Computed values

Task: estimate the transition-state theory on optB88-vdW//r2SCAN+rVV10 result for bis(ethylcyclopentadienyl)ruthenium adsorbed on a full inhibitor layer of dichlorodimethylsilane (bound by SiMe2Cl2 + H* → SiC2H6Cl* + HCl; 2.8 per nm²), less one molecule per cell, on amorphous SiO2 with 4.1 OH per nm² (1.45 nm² cell) (remark: not checked against measurements; one patch of a glass that a learned potential made; the slab has a lower form; with estimated vibrations).
Answer: Arrhenius activation energy of molecular desorption at 250 °C 1.04 eV, decadic logarithm of the molecular desorption rate constant in s⁻¹ at 150 °C 5.8, decadic logarithm of the molecular desorption rate constant in s⁻¹ at 250 °C 8.2 and decadic logarithm of the molecular desorption rate constant in s⁻¹ at 350 °C 9.8

Task: estimate the transition-state theory on ωB97M-V//r2SCAN+rVV10 result for bis(cyclopentadienyl)ruthenium adsorbed on β-Si3N4(0001) with 6.0 × 10¹⁴ cm⁻² OH and 6.0 × 10¹⁴ cm⁻² NH (1.50 nm² cell) (remark: not checked against measurements; the slab has a lower form).
Answer: Arrhenius activation energy of molecular desorption at 250 °C 0.64 eV, decadic logarithm of the molecular desorption rate constant in s⁻¹ at 150 °C 9.1, decadic logarithm of the molecular desorption rate constant in s⁻¹ at 250 °C 10.6, decadic logarithm of the molecular desorption rate constant in s⁻¹ at 350 °C 11.6 and decadic logarithm of the molecular desorption rate constant in s⁻¹ at 450 °C 12.2